Computed values

| Crystal | Space group | System | Method | Result |
|---|---|---|---|---|
| Pb₂AlNbO₆ | #123 | with the lattice vectors of Pb₂RuNbO₆ | PBE | mean nearest-neighbor separation 2.144 Å; average Al-site bond length (6 nearest neighbors) 2.016 Å |
| Cs₃NbAl₂C₃ | #189 | [1-100]–[11-20] shear strain: +4.5% | PBE | mean nearest-neighbor separation 2.521 Å; d_min(C–first shell) 2.024 Å; maximum distance from C to its first-shell neighbors 2.119 Å |